| Crystal | System | Functional | Remark | Result |
|---|---|---|---|---|
| amorphous InGaZnO4 (cooled at 270 K/ps) | In atom (bonded to 5 O; 2.79 Å from the defect) at interstitial H (charge -1; as a hydroxyl; nearest metals In at 2.7 Å, In at 2.8 Å, Ga at 3.2 Å, In at 3.5 Å and Zn at 3.5 Å) | HSE06 on r2SCAN geometries | such values missed their lab check, which had only other elements; a learned potential made the glass; it may ionize in a larger cell; metals trap two of the electrons, and in HSE06 such forms are almost never as stable as charge +1 | quadrupole coupling C_Q of ¹¹⁵In -179 MHz |
| amorphous In-Ga-O with In:Ga = 3:1 | In atom (bonded to 5 O; to 4 O without the defect; 3.37 Å from the defect) at interstitial H (charge -1; as H on metal; nearest metals In at 1.8 Å, In at 1.9 Å, Ga at 3.1 Å, In at 3.2 Å and In at 3.4 Å) | HSE06 on r2SCAN geometries | such values missed their lab check, which had only other elements; a learned potential made the glass; usually not the lowest form at this charge; includes a lasting rearrangement of the glass | quadrupole coupling C_Q of ¹¹⁵In -451 MHz |
| amorphous 10:1:1 indium-gallium-zinc oxide | In atom (neighbours O at 2.08, 2.13, 2.13 and 2.27 Å; H at 1.84 Å; nearest metal In at 3.31 Å; 1.84 Å from the defect) at an O vacancy holding one H (charge +1; as H on metal; the missing O was bonded to 4 In; nearest metals In at 2.1 Å, In at 2.2 Å, In at 2.3 Å, In at 2.6 Å and In at 3.5 Å) | DFT-r2SCAN | such values missed their lab check, which had only other elements; a learned potential made the glass | quadrupole coupling C_Q of ¹¹⁵In 72 MHz; field-gradient asymmetry η 0.44 |
| amorphous 5:1:3 indium-gallium-zinc oxide | In atom (bonded to 6 O; 3.02 Å from the defect) at interstitial H (charge +1; as a hydroxyl; nearest metals In at 2.5 Å, In at 2.6 Å, In at 2.7 Å, In at 2.7 Å and In at 3.0 Å) | LAK on r2SCAN geometries | such values missed their lab check, which had only other elements; a learned potential made the glass | quadrupole coupling C_Q of ¹¹⁵In 117 MHz |
| amorphous 3:1:2 indium-gallium-zinc oxide | In atom (bonded to 6 O; 3.69 Å from the defect) at an O vacancy holding one H (charge +1; as H on metal; the missing O was bonded to 2 In, 1 Ga and 1 Zn; nearest metals Zn at 1.8 Å, In at 2.0 Å, In at 2.1 Å, Ga at 2.8 Å and Ga at 3.5 Å) | HSE06 on r2SCAN geometries | such values missed their lab check, which had only other elements; a learned potential made the glass | quadrupole coupling C_Q of ¹¹⁵In 104 MHz |
| amorphous In-Zn-O with In:Zn = 1:1 | In atom (bonded to 6 O at 2.05 to 2.42 Å), defect-free quenched configuration #4 | HSE06 on r2SCAN geometries | such values missed their lab check, which had only other elements; a learned potential made the glass | quadrupole coupling C_Q of ¹¹⁵In -207 MHz |
| amorphous 3:1:1 indium-gallium-zinc oxide | In atom (bonded to 5 O; to 6 O without the defect; 2.01 Å from the defect) at an O vacancy (charge 0; the missing O was bonded to 3 In; nearest metals In at 1.9 Å, In at 1.9 Å, In at 2.0 Å, Ga at 3.5 Å and In at 3.8 Å) | LAK on r2SCAN geometries | such values missed their lab check, which had only other elements; a learned potential made the glass; the sign means little, as η is near 1 | quadrupole coupling C_Q of ¹¹⁵In 135 MHz |
| amorphous 4:1:1 indium-gallium-zinc oxide | In atom (bonded to 5 O at 2.06 to 2.29 Å), defect-free quenched configuration #2 | r2SCAN with semicore states | such values missed their lab check, which had only other elements; a learned potential made the glass; the sign means little, as η is near 1 | quadrupole coupling C_Q of ¹¹⁵In -137 MHz |